Calculated properties

* Na2LaBiTe4 (space group P2/m), Sr substituting for La, 1 in 4: HSE06 hybrid DFT (remark: doubtful: the k-mesh, or the interpolation on it, may be too coarse) calculated max. energy gap near E_F 1.738 eV
* Ba2Y4Se3S3 (space group C2/m): TM (remark: doubtful: it includes the strain energy of another functional's geometry) ΔE_f -2.06 eV/atom
* Ag2Mn2AsS6 (space group C2/m, monoclinic), (110) facet, 15.2 Å thick film: r2SCAN meta-GGA (remark: not the ground state) total magnetic moment per atom 0.64 μB per atom
* Co2PdFeMn2 (space group P4mm, tetragonal): GGA-PBEsol total magnetic moment per atom 2.12 μB per atom
* In5Ge (space group Cmmm, orthorhombic): HSE06 hybrid DFT calculated electronic band gap 0.00 eV
* MgHfPt2Bi2 (space group I-42d), (110) surface, 9.1 Å film: GGA-PBEsol ⟨d_NN⟩ 2.692 Å, film thickness (nucleus to nucleus) 7.350 Å, shortest nearest-neighbor distance 2.561 Å
* CdI2-type hafnium(IV) sulfide, Ni incorporated on the Hf sublattice, substituted fraction x = 1/9: vdW-DF3-opt1 calculated max. energy gap near E_F 0.318 eV, calculated E_gap (HOMO-LUMO) 0.318 eV; vs experiment: undoped HfS2 (P-3m1): band gap 2.0 eV (indirect)
* Cu2SrO2 (space group I41/amd, tetragonal), Pt incorporated on the Cu sublattice, substituted fraction x = 1/12: r²SCAN+rVV10 total spin moment per cell 0.998 Bohr magnetons, largest on-site spin moment 0.215 Bohr magnetons